* Ga2 Sc8 Ti1 (space group #12): r2SCAN meta-GGA average atomic basin volume of scandium from Bader analysis 16.7 Å^3, average atomic basin volume of titanium from Bader analysis 37.1 Å^3, average atomic basin volume of gallium from Bader analysis 33.3 Å^3
* Al1 Fe1 O6 Y2 (space group #14): r2SCAN+U average atomic basin volume of yttrium from Bader analysis 11.9 Å^3, average atomic basin volume of iron from Bader analysis 7.3 Å^3, average atomic basin volume of aluminum from Bader analysis 3.2 Å^3, average atomic basin volume of oxygen from Bader analysis 12.3 Å^3
* Fe1 V3 (space group #123): r2SCAN meta-GGA average atomic basin volume of vanadium from Bader analysis 12.0 Å^3, average atomic basin volume of iron from Bader analysis 14.8 Å^3
* FrIn5S8 (space group C2/m): r2SCAN meta-GGA average atomic basin volume of francium from Bader analysis 39.3 Å^3, average atomic basin volume of indium from Bader analysis 15.7 Å^3, average atomic basin volume of sulfur from Bader analysis 28.3 Å^3
* Rb3MoF7 (space group Cm): r2SCAN+U average atomic basin volume of rubidium from Bader analysis 26.6 Å^3, average atomic basin volume of molybdenum from Bader analysis 10.1 Å^3, average atomic basin volume of fluorine from Bader analysis 15.7 Å^3
* Fe1 Ga2 Ti2 (space group #141): r2SCAN meta-GGA average atomic basin volume of titanium from Bader analysis 11.1 Å^3, average atomic basin volume of iron from Bader analysis 16.0 Å^3, average atomic basin volume of gallium from Bader analysis 18.9 Å^3
* Pd1 Sn2 Ti6 (space group #189): r2SCAN meta-GGA average atomic basin volume of titanium from Bader analysis 13.4 Å^3, average atomic basin volume of palladium from Bader analysis 25.8 Å^3, average atomic basin volume of tin from Bader analysis 29.0 Å^3
* CaLaAl2Si2 (space group P-3m1): r2SCAN meta-GGA average atomic basin volume of calcium from Bader analysis 14.7 Å^3, average atomic basin volume of lanthanum from Bader analysis 24.3 Å^3, average atomic basin volume of aluminum from Bader analysis 13.3 Å^3, average atomic basin volume of silicon from Bader analysis 35.4 Å^3
* Au4 Mg5 Zr1 (space group #123): r2SCAN meta-GGA average atomic basin volume of magnesium from Bader analysis 6.3 Å^3, average atomic basin volume of zirconium from Bader analysis 33.8 Å^3, average atomic basin volume of gold from Bader analysis 30.0 Å^3
* LiCmOSe (space group #129): r2SCAN meta-GGA average atomic basin volume of lithium from Bader analysis 3.5 Å^3, mean atomic basin volume of curium from Bader analysis 18.6 Å^3, average atomic basin volume of oxygen from Bader analysis 12.2 Å^3, average atomic basin volume of selenium from Bader analysis 36.7 Å^3
* Cu1 Ni1 Rh1 Ti1 (space group #47): r2SCAN meta-GGA average atomic basin volume of titanium from Bader analysis 9.0 Å^3, average atomic basin volume of nickel from Bader analysis 12.7 Å^3, average atomic basin volume of rhodium from Bader analysis 16.8 Å^3, average atomic basin volume of copper from Bader analysis 11.9 Å^3
* Ir1 Ti2 Zn1 (space group #63): r2SCAN meta-GGA average atomic basin volume of titanium from Bader analysis 10.1 Å^3, average atomic basin volume of iridium from Bader analysis 23.8 Å^3, average atomic basin volume of zinc from Bader analysis 15.8 Å^3
* K2Mg(CO3)2·4H2O (space group #14): r2SCAN+rVV10 average atomic basin volume of potassium from Bader analysis 19.2 Å^3, average atomic basin volume of magnesium from Bader analysis 4.6 Å^3, average atomic basin volume of hydrogen from Bader analysis 1.6 Å^3, average atomic basin volume of carbon from Bader analysis 3.4 Å^3, average atomic basin volume of oxygen from Bader analysis 16.6 Å^3
* In5 La4 Pd2 (space group #10): r2SCAN meta-GGA average atomic basin volume of lanthanum from Bader analysis 24.0 Å^3, average atomic basin volume of palladium from Bader analysis 24.7 Å^3, average atomic basin volume of indium from Bader analysis 31.4 Å^3
* Hf3 Sc1 Zr2 (space group #189): r2SCAN meta-GGA average atomic basin volume of scandium from Bader analysis 13.1 Å^3, average atomic basin volume of hafnium from Bader analysis 25.9 Å^3, average atomic basin volume of zirconium from Bader analysis 23.3 Å^3
* Mg8 Ru1 (space group #139): r2SCAN meta-GGA average atomic basin volume of magnesium from Bader analysis 12.8 Å^3, average atomic basin volume of ruthenium from Bader analysis 65.5 Å^3